We ran optB88-vdW//r²SCAN+rVV10 on MoOCl4 adsorbed on a full inhibitor layer of ethanol (bound by EtOH + OH* → C2H5O* + H2O; 3.4 per nm²) on OH-terminated amorphous SiO2 (4.1 OH nm⁻²) (1.45 nm² periodic slab model) (remark: not checked against measurements; one patch of a glass that a learned potential made; the slab has a lower form) and found that its molecular E_ads, negative for exothermic adsorption is -0.86 eV.